* MgPtMoO6 in P-1, No. 2: r2SCAN density 6.99 g/cm3, formation energy with respect to competing phases 58 meV per atom, crystal binding energy relative to isolated atoms 5.15 eV/atom
* CaRuSiSe5 in P212121, No. 19: r2SCAN density 5.12 g/cm3, formation energy with respect to competing phases 212 meV per atom, crystal binding energy relative to isolated atoms 3.97 eV/atom, density of states at the Fermi energy 0.17 per eV per atom
* PNO5 in I-4, No. 82: r²SCAN+rVV10 density 2.24 g/cm3, formation energy with respect to competing phases 56 meV per atom, crystal binding energy relative to isolated atoms 4.36 eV/atom
* Li3BaHoO4 in Pnma: r2SCAN density 5.91 g/cm3, formation energy with respect to competing phases 32 meV per atom